Formula; Space group; Case; Functional; Remark; Vacuum work function [eV]
VMnFeGa; F-43m; (110) facet, 6.0 Å thick film; r²SCAN; doubtful; 4.55
NiCuZnAl; P4mm; (110) facet, 6.1 Å thick film; r²SCAN-L; -; 4.67